Calculated properties

When an ordered monolayer of the carboxylic acid C12H22O2 (R-COOH → RCOO* + ½ H2, R = undec-10-enyl) on clean Cu(111) (5.21 molecules/nm², 2 per cell) is calculated with r2SCAN+rVV10 on rev-vdW-DF2 geometries (remark: not checked against measurements), the SAM formation energy per molecule vs the unfunctionalized surface and gas-phase precursor (negative if exothermic) is -1.66 eV and the substrate workfunction (WF) before SAM deposition is 4.95 eV.
We ran rev-vdW-DF2 on an ordered monolayer of the aminosilane C22H49NSi (O-H* + R-SiMe2(NMe2) → O-SiMe2R* + HNMe2, R = octadecyl) on OH-covered (0001) face of α-Al2O3 bearing 15.3 bridging OH groups per square nanometre (3.41 molecules/nm², 2 per cell) (remark: not checked against measurements) and found that its SAM formation energy per molecule vs the unfunctionalized surface and gas-phase precursor (negative if exothermic) is -0.74 eV and its area-normalized reaction energy with respect to the uncoated substrate and the vapor (negative values favorable) is -2.5 eV/nm².